Simulation summary

Ta₂AgF₁₂ (#2), 2D form, number of layers: 1
functional: r2SCAN+D3(BJ)
formation energy: -3.0 eV/atom

LuIrSn (#189)
functional: BEEF-vdW
remark: doubtful: it includes the strain energy of another functional's geometry
formation energy: -0.8 eV/atom

IrNiSi4 (R-3m)
functional: DFT-PBEsol
formation energy: -0.5 eV/atom

PdAgZnIn (#216)
functional: DFT-PBEsol
formation energy: -0.3 eV/atom

RbTlI2 (R-3m)
functional: r2SCAN+SOC
remark: doubtful: it includes the strain energy of another functional's geometry
formation energy: -1.3 eV/atom

Sr3SiO (Pnma)
functional: DFT-PBEsol
formation energy: -1.4 eV/atom

TaNbW6 (Imm2)
functional: PET-MAD-S 1.6 (machine-learned potential)
formation energy: -0.1 eV/atom

ZrPt₇Ge₂ (#139)
functional: rev-vdW-DF2
remark: doubtful: it includes the strain energy of another functional's geometry
formation energy: -0.7 eV/atom

Co₉Ag₇ (#156)
functional: DFT-PBEsol
formation energy: 0.3 eV/atom

Hf2BN (Cmcm)
functional: r2SCAN+SOC
remark: doubtful: it includes the strain energy of another functional's geometry
formation energy: -1.3 eV/atom

TaTiWMo₅ (#131)
functional: DFT-PBEsol
formation energy: -0.1 eV/atom

YSO (#64)
functional: DFT-HSE06
formation energy: -2.8 eV/atom

LiGaSeS (I212121)
functional: PET-MAD-S 1.6+D3(BJ) (machine-learned potential)
formation energy: -1.2 eV/atom

La₅Si₂O₁₂ (#12)
functional: MACE-MPA-0 (machine-learned potential)
formation energy: -3.3 eV/atom

TaPtSe5 (Cmcm), sheet, 1 layer
functional: r2SCAN+D3(BJ)
formation energy: -0.5 eV/atom

InGa₂Te₂Se (#8)
functional: rev-vdW-DF2
formation energy: -0.4 eV/atom

Rh4InSe8 (F-43m)
functional: OFR2
remark: doubtful: it includes the strain energy of another functional's geometry
formation energy: -0.5 eV/atom

Sc₂AlIn₃Te₈ (#12)
functional: BLYP
remark: doubtful: it includes the strain energy of another functional's geometry
formation energy: -0.6 eV/atom

Sr₃SiO₅ (#130)
functional: DFT-PBEsol
formation energy: -3.0 eV/atom

Ga₆Al₂AsSb₇ (#8)
functional: MACE-MPA-0 (machine-learned potential)
formation energy: -0.2 eV/atom

Au₃Ag₄In₂ (#12)
functional: OFR2
remark: doubtful: it includes the strain energy of another functional's geometry
formation energy: -0.1 eV/atom

Ca₂Zn₂S₃O (#25)
functional: r2SCAN+rVV10
remark: doubtful: it includes the strain energy of another functional's geometry
formation energy: -1.7 eV/atom

NbSn₂PtS₈ (#10)
functional: r2SCAN+D3(BJ)
formation energy: -0.7 eV/atom

ordered Mg₀.₂Cd₀.₈S (#160)
functional: DFT-r2SCAN
formation energy: -1.0 eV/atom